Relaxed structures from a DFT study of Cr on Si's site at the Si core of the 90° Shockley partial in SiC (F-43m)

They can include metastable forms and reference structures, such as a clean host or a free molecule. Learned potentials proposed many of the starting structures, and made any amorphous part.

The host after the guest has left (288 C and 288 Si atoms), relaxed in r2SCAN:
576
Lattice="15.0888 -15.1411 0.0158 16.9147 15.1411 -0.0209 0 0 12.3218" pbc="T T T"
C 12.06 -10.408 0.01
Si 13.842 -9.77 0.009
C 8.436 -7.892 0.018
C 13.82 -7.871 0.008
Si 20.913 -7.266 0.005
Si 15.607 -7.248 0.007
C 15.634 -5.354 0.005
C 20.927 -5.391 0.008
Si 22.699 -4.792 0.026
Si 6.576 -4.721 0.013
Si 17.426 -4.735 0.003
C 22.751 -2.906 0.025
C 27.844 -2.91 0.007
C 6.488 -2.83 0.013
Si 2.872 -2.203 0.005
C 16.305 2.228 -0.001
C 27.278 2.161 0.004
C 11.119 2.351 0.019
Si 18.102 2.846 -0.004
Si 29.054 2.835 -0.009
Si 12.869 2.922 0.005
C 18.167 4.738 0.002
C 23.554 4.674 0.029
C 12.886 4.785 0.013
Si 25.355 5.325 0.006
Si 9.361 5.392 0.006
Si 14.649 5.396 0.004
Si 19.959 5.351 0.005
C 9.346 7.245 0.009
C 19.964 7.248 0.003
C 14.642 7.27 0.008
Si 11.108 7.861 0.027
Si 16.406 7.897 0.001
Si 21.75 7.874 0.007
C 16.36 9.782 -0.004
C 21.712 9.775 -0.003
Si 12.826 10.363 0.007
Si 18.123 10.412 -0.008
C 18.027 12.302 -0.018
Si 23.553 2.751 0.065
C 11.081 9.722 0.051
Si 24.521 -2.324 0.17
Si 10.819 0.533 0.229
C 25.059 -0.5 0.603
C 26.593 -0.49 1.313
Si 8.78 0.527 1.308
C 13.066 -12.929 1.541
Si 14.83 -12.292 1.543
C 14.747 -10.4 1.547
C 20.048 -10.378 1.531
Si 16.518 -9.772 1.544
C 11.124 -7.877 1.548
C 16.493 -7.883 1.545
C 21.784 -7.891 1.544
Si 18.267 -7.26 1.544
Si 12.92 -7.234 1.545
C 18.289 -5.376 1.543
C 7.535 -5.308 1.549
C 12.938 -5.321 1.54
Si 20.065 -4.762 1.547
Si 9.349 -4.667 1.52
Si 14.749 -4.708 1.537
C 20.145 -2.877 1.539
C 14.833 -2.807 1.522
C 9.385 -2.744 1.475
Si 16.67 -2.197 1.527
Si 11.303 -2.145 1.542
C 22.176 -0.388 1.489
C 16.913 -0.311 1.511
Si 3.499 0.337 1.546
Si 13.481 0.346 1.53
Si 18.756 0.311 1.491
Si 30.186 0.317 1.501
C 3.28 2.223 1.525
C 13.665 2.231 1.547
C 18.972 2.198 1.529
C 8.456 2.346 1.52
Si 20.805 2.8 1.534
Si 5.006 2.892 1.51
Si 15.442 2.858 1.541
C 15.506 4.744 1.544
C 20.853 4.705 1.543
C 26.25 4.666 1.539
Si 6.713 5.391 1.517
Si 17.284 5.371 1.541
C 22.665 7.244 1.55
C 17.292 7.262 1.542
Si 19.07 7.889 1.54
C 19.033 9.785 1.536
Si 15.46 10.401 1.536
Si 20.81 10.424 1.536
C 15.369 12.287 1.521
Si 17.108 12.933 1.518
C 16.905 14.826 1.499
Si 11.135 -9.797 1.552
Si 23.551 -7.296 1.56
Si 7.54 -7.24 1.56
C 23.542 -5.448 1.565
Si 25.29 -4.836 1.629
C 3.811 -2.821 1.554
Si 21.922 -2.278 1.554
Si 26.963 -2.325 1.554
Si 5.591 -2.152 1.566
C 5.34 -0.263 1.582
C 11.739 -0.302 1.6
Si 26.278 2.728 1.551
Si 10.219 2.949 1.554
C 10.236 4.798 1.557
Si 22.659 5.322 1.568
Si 12.002 5.391 1.553
C 11.994 7.252 1.563
Si 13.751 7.881 1.55
C 13.712 9.757 1.55
C 25.261 -2.993 1.716
C 24.393 2.104 1.656
Si 23.924 0.229 1.869
Si 8.584 -2.109 3.049
C 9.102 -0.289 2.971
C 19.543 -0.341 3.047
C 29.285 -0.331 3.002
Si 21.342 0.263 3.015
Si 27.408 0.268 2.959
Si 7.583 2.963 3.047
C 15.727 -12.923 3.084
Si 17.48 -12.289 3.086
C 12.057 -10.413 3.089
C 17.406 -10.404 3.086
Si 13.84 -9.771 3.086
Si 19.164 -9.77 3.084
C 8.44 -7.888 3.097
C 13.818 -7.87 3.087
C 19.138 -7.896 3.086
Si 20.901 -7.283 3.088
Si 10.231 -7.227 3.09
Si 15.605 -7.247 3.084
C 15.629 -5.352 3.079
C 20.903 -5.425 3.088
C 10.243 -5.301 3.083
Si 22.668 -4.851 3.097
Si 12.062 -4.689 3.096
Si 17.422 -4.737 3.08
Si 6.641 -4.645 3.093
C 22.674 -3.024 3.091
C 27.846 -2.898 3.101
C 12.138 -2.791 3.112
C 17.516 -2.847 3.071
C 6.632 -2.677 3.09
Si 2.856 -2.202 3.081
Si 13.999 -2.176 3.086
Si 19.315 -2.229 3.073
C 2.624 -0.309 3.066
C 14.273 -0.294 3.096
Si 0.828 0.325 3.058
Si 10.867 0.345 3.14
Si 16.092 0.329 3.078
C 11.03 2.234 3.088
C 16.293 2.216 3.08
C 21.668 2.151 3.095
C 27.255 2.167 3.063
C 5.834 2.348 3.07
Si 18.096 2.84 3.073
Si 29.044 2.826 3.057
Si 12.802 2.86 3.086
C 12.856 4.74 3.091
C 18.166 4.734 3.079
C 23.552 4.677 3.128
C 7.589 4.81 3.065
Si 25.357 5.326 3.087
Si 9.354 5.397 3.092
Si 14.626 5.367 3.085
Si 19.962 5.354 3.082
C 14.63 7.248 3.087
C 9.344 7.251 3.093
C 19.976 7.26 3.08
Si 11.11 7.85 3.108
Si 16.396 7.884 3.081
Si 21.769 7.899 3.085
C 11.09 9.703 3.132
C 16.355 9.772 3.076
C 21.754 9.822 3.075
Si 12.824 10.363 3.095
Si 18.117 10.405 3.072
C 18.017 12.295 3.06
Si 14.462 12.921 3.052
Si 6.023 0.496 3.193
Si 23.542 2.753 3.184
Si 24.354 -2.349 3.267
C 23.846 -0.516 3.73
Si 8.103 0.515 4.288
C 22.308 -0.507 4.401
C 26.738 -0.378 4.544
C 13.048 -12.932 4.62
Si 14.82 -12.295 4.625
C 14.741 -10.401 4.629
C 20.042 -10.373 4.639
Si 11.154 -9.773 4.632
Si 16.514 -9.773 4.629
C 11.136 -7.862 4.631
C 16.488 -7.884 4.628
C 21.783 -7.885 4.634
Si 18.263 -7.263 4.628
Si 23.551 -7.288 4.648
Si 7.541 -7.237 4.637
Si 12.929 -7.233 4.632
C 18.282 -5.381 4.625
C 23.544 -5.432 4.65
C 7.539 -5.308 4.633
C 12.954 -5.333 4.636
Si 20.057 -4.776 4.626
Si 9.349 -4.659 4.637
Si 14.761 -4.719 4.627
C 20.129 -2.901 4.617
C 3.793 -2.839 4.616
C 14.863 -2.829 4.624
C 9.382 -2.735 4.646
Si 21.902 -2.334 4.611
Si 26.958 -2.269 4.63
Si 5.559 -2.155 4.616
Si 16.685 -2.203 4.618
C 5.156 -0.293 4.644
C 16.938 -0.318 4.607
Si 3.415 0.328 4.627
Si 18.747 0.312 4.595
Si 30.156 0.314 4.564
C 3.265 2.223 4.619
C 13.643 2.228 4.632
C 18.96 2.202 4.614
C 8.449 2.322 4.572
Si 20.786 2.815 4.619
Si 26.349 2.808 4.635
Si 4.992 2.899 4.624
Si 10.205 2.891 4.629
Si 15.432 2.851 4.62
C 15.499 4.738 4.624
C 20.847 4.715 4.626
C 26.286 4.712 4.621
C 10.228 4.759 4.628
Si 22.653 5.335 4.648
Si 6.71 5.397 4.614
Si 11.991 5.37 4.635
Si 17.281 5.365 4.62
C 11.989 7.237 4.643
C 17.289 7.255 4.62
C 22.663 7.253 4.629
Si 13.747 7.87 4.629
Si 19.068 7.882 4.619
C 13.712 9.744 4.628
C 19.028 9.776 4.611
Si 15.456 10.398 4.614
Si 20.804 10.415 4.611
C 15.362 12.288 4.598
Si 17.1 12.932 4.594
C 16.887 14.826 4.571
Si 25.299 -4.824 4.686
C 25.276 -2.973 4.739
Si 11.272 -2.141 4.681
Si 13.427 0.35 4.653
C 24.568 2.14 4.738
C 11.562 -0.26 4.762
Si 24.993 0.258 4.95
C 7.81 -0.271 5.97
Si 21.525 0.254 6.041
Si 8.29 -2.12 6.108
C 19.652 -0.343 6.089
C 29.365 -0.335 6.122
Si 6.033 0.336 6.142
Si 16.113 0.329 6.143
Si 27.572 0.266 6.079
C 5.896 2.234 6.143
C 21.704 2.153 6.133
Si 7.614 2.92 6.132
C 7.594 4.777 6.148
Si 18.114 10.404 6.149
C 18.012 12.293 6.136
Si 14.467 12.912 6.14
C 15.721 -12.925 6.168
Si 17.477 -12.291 6.174
C 12.06 -10.408 6.172
C 17.406 -10.402 6.173
Si 13.841 -9.768 6.173
Si 19.165 -9.763 6.178
C 8.441 -7.884 6.177
C 13.819 -7.869 6.175
C 19.144 -7.885 6.174
Si 20.913 -7.268 6.176
Si 10.233 -7.227 6.175
Si 15.607 -7.248 6.171
C 15.634 -5.356 6.17
C 20.926 -5.392 6.173
C 10.25 -5.304 6.174
Si 22.698 -4.793 6.187
Si 6.587 -4.706 6.168
Si 12.068 -4.69 6.184
Si 17.426 -4.736 6.166
C 22.75 -2.906 6.185
C 27.842 -2.912 6.166
C 6.504 -2.817 6.156
C 12.157 -2.795 6.204
C 17.53 -2.847 6.158
Si 2.85 -2.207 6.157
Si 14.013 -2.185 6.172
Si 19.334 -2.225 6.15
C 2.601 -0.317 6.169
C 14.305 -0.304 6.151
Si 0.808 0.321 6.152
C 16.296 2.216 6.156
C 27.278 2.16 6.164
C 11.074 2.321 6.195
Si 18.097 2.843 6.152
Si 23.555 2.753 6.223
Si 29.053 2.835 6.153
Si 12.831 2.894 6.177
C 18.163 4.733 6.16
C 23.557 4.678 6.187
C 12.872 4.763 6.175
Si 25.358 5.33 6.164
Si 9.358 5.378 6.168
Si 14.635 5.379 6.167
Si 19.958 5.35 6.164
C 9.346 7.236 6.168
C 19.965 7.247 6.162
C 14.635 7.257 6.168
Si 11.105 7.857 6.183
Si 16.398 7.887 6.16
Si 21.753 7.878 6.166
C 11.079 9.719 6.209
C 16.353 9.773 6.154
C 21.718 9.779 6.154
Si 12.824 10.36 6.166
Si 24.52 -2.324 6.33
Si 10.886 0.485 6.42
C 25.059 -0.5 6.763
Si 8.716 0.474 7.428
C 26.593 -0.491 7.474
C 22.177 -0.386 7.648
Si 18.793 0.31 7.643
C 13.063 -12.931 7.706
Si 14.826 -12.292 7.71
C 14.745 -10.401 7.711
C 20.056 -10.407 7.711
Si 11.135 -9.798 7.714
Si 16.515 -9.772 7.712
C 11.126 -7.878 7.713
C 16.492 -7.884 7.71
C 21.786 -7.906 7.715
Si 18.266 -7.259 7.712
Si 23.551 -7.302 7.721
Si 7.54 -7.241 7.718
Si 12.922 -7.235 7.72
C 23.541 -5.452 7.724
C 18.289 -5.374 7.708
C 7.528 -5.312 7.708
C 12.945 -5.323 7.731
Si 20.065 -4.761 7.711
Si 14.758 -4.717 7.714
Si 9.334 -4.633 7.695
C 20.146 -2.874 7.7
C 3.776 -2.846 7.698
C 14.859 -2.825 7.714
C 9.331 -2.659 7.673
Si 21.922 -2.277 7.715
Si 26.963 -2.326 7.714
Si 5.542 -2.202 7.695
Si 16.693 -2.197 7.698
Si 11.296 -2.105 7.748
C 5.278 -0.313 7.702
C 16.988 -0.313 7.659
Si 3.471 0.321 7.698
Si 13.558 0.34 7.715
Si 30.18 0.316 7.669
C 3.29 2.213 7.694
C 13.68 2.239 7.715
C 18.985 2.199 7.682
C 8.498 2.319 7.655
Si 26.278 2.728 7.711
Si 20.812 2.801 7.69
Si 5.035 2.852 7.692
Si 10.242 2.938 7.731
Si 15.457 2.862 7.702
C 15.511 4.748 7.705
C 20.856 4.705 7.701
C 26.25 4.666 7.699
C 10.242 4.792 7.721
Si 22.661 5.321 7.726
Si 6.721 5.369 7.697
Si 12.003 5.402 7.71
Si 17.287 5.371 7.701
C 22.664 7.241 7.709
C 11.992 7.259 7.719
C 17.289 7.259 7.701
Si 13.751 7.885 7.709
Si 19.065 7.881 7.699
C 13.711 9.759 7.709
C 19.02 9.774 7.691
Si 15.458 10.401 7.695
Si 20.793 10.403 7.689
C 15.365 12.285 7.682
Si 17.103 12.931 7.679
C 16.894 14.823 7.674
Si 25.289 -4.837 7.788
C 24.394 2.105 7.815
C 25.261 -2.994 7.875
C 11.781 -0.27 7.867
Si 23.925 0.23 8.028
C 8.022 -0.261 9.09
Si 27.406 0.268 9.122
C 15.733 -12.927 9.247
Si 17.489 -12.296 9.248
C 17.408 -10.41 9.249
Si 19.168 -9.782 9.248
C 19.139 -7.904 9.249
Si 15.607 -7.251 9.25
Si 10.227 -7.226 9.247
C 15.636 -5.358 9.249
C 10.228 -5.294 9.242
Si 6.58 -4.717 9.248
Si 17.426 -4.735 9.246
C 6.498 -2.818 9.232
C 17.527 -2.845 9.241
Si 2.854 -2.211 9.241
Si 19.323 -2.225 9.238
Si 8.287 -2.148 9.192
C 2.639 -0.32 9.237
C 14.445 -0.301 9.21
C 19.557 -0.336 9.215
C 29.283 -0.331 9.169
Si 0.837 0.321 9.227
Si 6.161 0.338 9.203
Si 16.189 0.331 9.218
Si 21.35 0.265 9.179
C 5.933 2.221 9.226
C 16.331 2.226 9.233
C 27.253 2.166 9.224
Si 18.118 2.846 9.228
Si 29.042 2.824 9.22
Si 7.659 2.877 9.223
Si 12.869 2.955 9.248
C 18.175 4.738 9.237
C 7.612 4.752 9.238
C 12.885 4.807 9.246
Si 19.964 5.349 9.241
Si 25.356 5.323 9.246
Si 14.652 5.402 9.244
C 19.966 7.248 9.239
C 14.641 7.273 9.247
Si 16.404 7.897 9.241
Si 21.751 7.874 9.244
C 16.356 9.78 9.236
C 21.713 9.776 9.231
Si 18.117 10.406 9.232
C 18.016 12.294 9.221
Si 14.463 12.921 9.214
C 12.056 -10.416 9.25
Si 13.839 -9.774 9.25
C 8.436 -7.892 9.257
C 13.82 -7.875 9.253
Si 20.902 -7.288 9.251
C 20.904 -5.427 9.25
Si 22.668 -4.852 9.257
Si 12.048 -4.666 9.276
C 22.674 -3.025 9.251
C 27.846 -2.897 9.262
C 12.094 -2.737 9.32
Si 14.017 -2.155 9.262
C 21.671 2.152 9.256
C 11.118 2.324 9.28
Si 23.543 2.753 9.345
C 23.552 4.675 9.289
Si 9.361 5.393 9.253
C 9.344 7.248 9.253
Si 11.111 7.854 9.268
C 11.089 9.705 9.292
Si 12.825 10.365 9.256
Si 24.355 -2.35 9.428
Si 11.494 0.511 9.564
C 23.847 -0.516 9.892
C 22.309 -0.507 10.566
Si 13.586 0.507 10.645
C 26.737 -0.378 10.707
Si 8.727 0.344 10.71
Si 30.161 0.314 10.727
C 16.898 14.826 10.737
C 13.05 -12.933 10.78
Si 14.823 -12.297 10.784
C 14.742 -10.405 10.789
C 20.06 -10.407 10.783
Si 11.152 -9.776 10.791
Si 16.514 -9.776 10.787
C 11.134 -7.865 10.786
C 16.49 -7.887 10.789
C 21.787 -7.898 10.79
Si 7.522 -7.264 10.799
Si 18.263 -7.263 10.786
Si 23.552 -7.289 10.807
Si 12.927 -7.233 10.79
C 7.492 -5.358 10.791
C 18.284 -5.381 10.786
C 23.544 -5.433 10.81
C 12.952 -5.331 10.791
Si 20.059 -4.774 10.787
Si 25.299 -4.825 10.848
Si 9.278 -4.702 10.777
Si 14.761 -4.716 10.787
C 20.132 -2.898 10.782
C 3.786 -2.844 10.783
C 9.204 -2.811 10.76
C 14.867 -2.826 10.785
Si 21.905 -2.334 10.773
Si 26.958 -2.269 10.792
Si 5.552 -2.198 10.78
Si 16.69 -2.196 10.781
Si 11.003 -2.149 10.818
C 5.312 -0.308 10.755
C 16.961 -0.312 10.781
Si 3.501 0.322 10.761
Si 18.759 0.315 10.766
C 3.298 2.212 10.766
C 8.545 2.241 10.765
C 18.968 2.205 10.778
C 13.748 2.356 10.778
Si 20.789 2.813 10.782
Si 26.347 2.807 10.797
Si 5.041 2.85 10.763
Si 10.257 2.941 10.8
Si 15.501 2.911 10.777
C 20.845 4.711 10.788
C 26.284 4.71 10.783
C 10.244 4.792 10.794
C 15.536 4.783 10.782
Si 22.648 5.325 10.81
Si 6.722 5.377 10.767
Si 12.008 5.399 10.797
Si 17.303 5.388 10.78
C 22.649 7.233 10.791
C 11.995 7.257 10.806
C 17.299 7.272 10.781
Si 13.755 7.884 10.791
Si 19.072 7.887 10.78
C 13.716 9.754 10.79
C 19.026 9.779 10.774
Si 15.461 10.405 10.776
Si 20.798 10.405 10.773
C 15.367 12.293 10.761
Si 17.108 12.934 10.759
C 25.277 -2.974 10.901
C 10.499 -0.295 10.896
C 24.566 2.139 10.901
Si 24.992 0.258 11.113
C 7.856 -0.308 12.249
Si 21.52 0.254 12.211
Si 27.572 0.266 12.24
C 15.732 -12.926 12.321
Si 17.487 -12.294 12.32
C 17.411 -10.405 12.324
Si 19.168 -9.766 12.317
C 19.146 -7.886 12.323
Si 10.229 -7.236 12.326
C 10.235 -5.321 12.307
Si 12.047 -4.679 12.31
C 12.097 -2.758 12.284
C 17.529 -2.845 12.321
Si 8.266 -2.173 12.307
Si 13.969 -2.156 12.285
Si 19.332 -2.225 12.314
C 2.668 -0.311 12.314
C 14.237 -0.268 12.257
C 19.641 -0.343 12.265
C 29.366 -0.334 12.282
Si 0.841 0.323 12.304
Si 6.108 0.344 12.314
Si 16.084 0.343 12.289
C 5.914 2.234 12.305
C 21.7 2.152 12.299
Si 7.634 2.905 12.283
C 7.604 4.769 12.3
Si 14.469 12.913 12.302
